First-principles data

At the PBEsol level, cubic perovskite RbZnF3 in Pm-3m shows a direction-averaged lattice contribution to the thermal conductivity at 300 K of 2.938 W/mK and an isotropic average of the lattice thermal conductivity tensor at 300 K in the absence of isotopic disorder of 2.952 W/mK. At the r²SCAN+rVV10 level, MgY3O in Pm-3m shows a volume of 22 Å³/atom. At the HSE06 level, Cd4Hg2SSe5 in P3m1, #156 shows a calculated band gap E_g of 0.8 eV. According to r2SCAN, Sr2Co2OSe2F2 in I4/mmm (at 12 GPa) has a volume of 14 Å³/atom. According to r2SCAN, hafnium disilicide in Cmcm, #63 (lattice fixed to that of NbSi2) has a density of states N(E) averaged over approximately E_F ± 0.2 eV of 0.183 states/eV per atom. At the r²SCAN+SOC level, LaMoNAs in P4/nmm, #129 (lattice fixed to that of LaRuNAs) shows a density of states N(E) averaged over approximately E_F ± 0.2 eV of 0.569 states/eV per atom. At the PBEsol level, HfTa3Rh4 intermetallic in Cm, #8 (biaxially strained by -0.8% in the (001) plane) shows a calculated band gap E_g of 0.0 eV. According to HSE12s, RbFeSe2 in C2/c (+1.6% biaxial strain in the (010) plane) has a magnetic moment of 0.0 μB/atom. At the SevenNet-l3i5 (machine-learned potential) level, ZnPbHgSnS4 in Pmm2, #25 shows a volume of 23 Å³/atom. According to GLLB-SC, barium hafnium sulfide (Ba2HfS4) in I4/mmm, #139 (under biaxial strain of -2.25% in the (001) plane, other dimensions fixed) has a calculated band gap E_g of 1.8 eV. According to LDA, Cu2BrI in P42cm (remark: doubtful) has a m_e* of 0.89 m_e. According to mBEEF, zirconium vanadium copper nitride (ZrV2CuN) in P4/mmm, #123 has a heat of formation of -0.6 eV/atom. According to rMGGAC, La6As2SbBi3 in C2/m, #12 (P = 6 GPa) has a density of states N(E) averaged over approximately E_F ± 0.4 eV of 0.145 states/eV per atom. At the PBEsol level, ZnSiSb2 in I-42d shows a lowest ω_opt(Γ) (< 0 if imaginary) of 52.61 1/cm. At the r²SCAN+rVV10 level, Au3Pd in P63/mmc (on the lattice of Au3Cu) shows a calculated band gap E_g of 0.0 eV. According to rev-vdW-DF2, mercury zinc telluride (Hg3ZnTe4) in Amm2, #38 has a heat of formation of -0.1 eV/atom. At the r2SCAN level, beryllium cadmium tin phosphide (BeCdSn2P4) in I-4, #82 shows a heat of formation of -0.2 eV/atom. According to HSE06, YPd intermetallic in Cmcm, #63 (-1.2% uniaxial deformation along [010]) (remark: without LO-TO splitting) has a highest Γ-point phonon frequency of 173 1/cm. According to M08-SO, indium aluminum sulfide (InAlS3) in R3m, #160 (biaxially strained by +2.25% in the (0001) plane) has a calculated minimum direct band gap of 4.937 eV. According to PBEsol, yttrium indium bismuth oxide (Y2InBiO7) in Ama2, #40 (remark: without LO-TO splitting) has a highest Γ-point phonon frequency of 692 1/cm. According to MGGAC, B3P2Bi in P3m1, #156 has a calculated band gap E_g of 0.0 eV. At the r²SCAN+D3(BJ) level, lutetium zirconium titanium phosphide (LuZrTi2P2) in I4mm, #107 (under biaxial strain of +1.5% in the (001) plane, other dimensions fixed) shows a density of states N(E) averaged over approximately E_F ± 0.2 eV of 0.700 states/eV per atom, a strain energy of 7.726 meV atom⁻¹ and a mean biaxial stress (tension positive) of 4.750 GPa. At the optB88-vdW level, Pb2Sn2S3Se in R3m, #160 shows a volume of 28 Å³/atom. According to HISS, Nb2RuCu intermetallic in P4/mmm, #123 has a Debye temperature Θ_D from the average sound velocity of 337.4 K.